Computed values

tetragonal Sr$_{4}$CaBi$_{2}$O$_{2}$ (space group P4/mmm) by PBEsol -> stiffness matrix element C33 90.45 GPa, stiffness matrix element C44 28.76 GPa, max. Γ phonon freq. (computed cell) 412.3 cm-1, alloy formation enthalpy from the P4/mmm parent compounds Sr$_{5}$Bi$_{2}$O$_{2}$ and Ca$_{5}$Bi$_{2}$O$_{2}$ -14.02 meV atom⁻¹, Poisson's ratio (Voigt–Reuss–Hill average) 0.250, v$_{L}$ (polycrystal) 3.863 km/s
monoclinic Zr$_{2}$Ti$_{4}$MoN$_{7}$ (space group C2/m) by PBEsol -> smallest interatomic separation 2.034 angstrom
rhombohedral SrCa$_{2}$TeO$_{6}$ (space group R-3), N$_\text{O}$, 1 out of 18 by HSE06 -> calculated largest energy gap near the Fermi level 2.491 eV, calculated HOMO-LUMO gap 2.491 eV, net spin magnetic moment per cell 1 μ_B, maximum site-projected spin moment 0.705 μ_B
trigonal TaWN (space group P3m1), (11-20) surface plane, 6.1 Å thick film by PBEsol -> γ$_{surf}$ 2.5 J/m²
Cs2KI3 (space group P-3m1), (11-20) surface, 5.2 Å film by PBEsol -> electron affinity (EA) 1.6 eV
orthorhombic Sr$_{3}$Bi$_{2}$O (space group Cmcm) by r²SCAN+D3(BJ) -> V/N 30 Å^3/atom
trigonal Co$_{4}$Ag$_{5}$Cu$_{3}$ (space group P3m1) by PET-OMat-S (machine-learned potential) -> modulus of rigidity (Hill average) 35.73 GPa, Hill Young's modulus E$_{H}$ 97.82 GPa, stiffness matrix element C11 192.5 GPa, stiffness matrix element C12 116.1 GPa, stiffness matrix element C13 80.40 GPa, stiffness matrix element C33 186.0 GPa
tetragonal Ti$_{4}$ZnGe$_{7}$ (space group I-4m2), V$_\text{Zn}^{0}$, 48-atom cell, μ$_{i}$ = μ$_{i}$(pure element) by HSE06 (remark: doubtful: it includes the strain energy of another functional's geometry) -> defect formation enthalpy ΔH$_{f}$ 1.4 eV
orthorhombic Co$_{6}$GaAl$_{5}$ (space group Cmmm), (010) surface plane, 6.0 Å thick film by HSE06 -> calculated energy band gap 0.0 eV
ReSSe (space group I-4m2), N substituting for S, 1 in 8 by HSE06 (remark: doubtful) -> net spin magnetic moment per cell 0.000 μ_B, maximum site-projected spin moment 0.000 μ_B
Zr2CoGe2 (space group C2/m), (010) surface, 3.9 Å film by PBEsol -> D(E) averaged from about 0.2 eV below to about 0.2 eV above E$_{F}$ 1.077 states/eV per atom
Ca4AuGa3 (space group Pmm2), In substituting for Au, 1 in 4 by SevenNet-l3i5 (machine-learned potential) (remark: doubtful: it relaxed to a cell whose proportions differ from the given one's by over 8%) -> substitution energy 0.9 eV
O3-NaCoO$_{2}$, (11-20) surface plane, 7.2 Å thick film by PBEsol -> magnetic moment per atom 0.4 μB per atom
monoclinic LaPt$_{3}$Sn (space group P2), Al$_\text{Sn}$, 1 out of 6 by PBEsol (remark: doubtful: it relaxed to a cell whose proportions differ from the given one's by over 8%) -> substitution energy -0.5 eV
tetragonal BaBr$_{2}$F$_{8}$ (space group I-4), Cl$_\text{F}$ (site 2 of 4), 1 out of 32 by SevenNet-0 (machine-learned potential) -> substitution energy 1.3 eV
TlF, (010)-oriented slab, around 9 angstroms thick, outermost thallium swapped out for indium by rVV10 -> calculated minimum direct band gap 2.341 eV
rhombohedral ordered GeSe$_{0.5}$Te$_{0.5}$ (space group R3m), (11-20) surface plane, 8.2 Å thick film by LDA -> ionization potential 5.1 eV
monoclinic WSnS$_{2}$Se$_{2}$ (space group Cm), ultrathin sheet, 3-layer by HSE06 -> D(E) averaged from about 0.2 eV below to about 0.2 eV above E$_{F}$ 0.248 states/eV per atom
Cu3AsSe4 (space group I-42m), Mg substituting for As, 1 in 4 by PET-OMat-S (machine-learned potential) -> substitution energy -1.6 eV
monoclinic BaPdSeS (space group P2$_{1}$/m) by WC -> V/N 26 Å^3/atom
In5AlAs6 (space group P31m), neutral As vacancy (site 3 of 3), 36-atom cell by LDA (remark: doubtful) -> net spin magnetic moment per cell 0.001 μ_B, maximum site-projected spin moment 0.000 μ_B
Ba3In2Bi4 (space group C2/m), (010) surface, 7.4 Å film by r2SCAN -> γ$_{surf}$ 0.5 J/m²
r-TiAl$_{2}$, Mg$_\text{Ti}$, doped with 5% magnesium by MS1 -> D(E) averaged from about 0.4 eV below to about 0.4 eV above E$_{F}$ 0.417 states/eV per atom
AgNiO2 (space group C2/c), (001) surface, 5.0 Å film by HSE06 -> calculated energy band gap 1.2 eV
beta-ZrSi (space group Cmcm), (100) surface, 7.5 Å film by AM05 -> D(E) averaged from about 0.2 eV below to about 0.2 eV above E$_{F}$ 0.727 states/eV per atom
hexagonal Ti$_{5}$P$_{3}$ (space group P6$_{3}$/mcm), V$_\text{Ti}^{0}$ (5-fold site), calculated in a cell of 32 atoms by PBEsol -> D(E) averaged from about 0.4 eV below to about 0.4 eV above E$_{F}$ 0.755 states/eV per atom
HfTi4N5 (space group I4/mmm), Ta substituting for Hf, 1 in 5 by r2SCAN -> lattice parameter a 3.043 angstrom, lattice parameter c 21.48 angstrom, average distance from the impurity site to the 6 nearest atoms 2.156 angstrom, atomic volume change ΔΩ/Ω$_{0}$ -0.532 %
tetragonal CrIr$_{5}$ (space group P4/mmm) by r²SCAN+rVV10 -> D(E) averaged from about 0.2 eV below to about 0.2 eV above E$_{F}$ 0.866 states/eV per atom
trigonal ordered HfS$_{0.2}$Se$_{1.8}$ (space group P3m1) by r²SCAN+D3(BJ)-ATM -> calculated largest energy gap near the Fermi level 0.805 eV, calculated HOMO-LUMO gap 0.805 eV
hexagonal Zr$_{6}$GaBi$_{2}$ (space group P-62m) by PBEsol -> stiffness matrix element C33 148.6 GPa, stiffness matrix element C44 65.09 GPa, max. Γ phonon freq. (computed cell) 270.3 cm-1, Poisson's ratio (Voigt–Reuss–Hill average) 0.290, v$_{L}$ (polycrystal) 4.634 km/s, S-wave velocity of the polycrystalline material 2.521 km/s
orthorhombic HfFe$_{5}$B$_{2}$ (space group Immm) by r2SCAN -> D(E) averaged from about 0.4 eV below to about 0.4 eV above E$_{F}$ 0.383 states/eV per atom, spin polarization ratio near the Fermi energy -2.70 %, maximum site-projected spin moment 2.446 μ_B
cubic Nb$_{6}$RuIn (space group Pm-3), Nb$_\text{Ru}^{0}$, calculated in a cell of 32 atoms by rVV10 -> D(E) averaged from about 0.4 eV below to about 0.4 eV above E$_{F}$ 0.774 states/eV per atom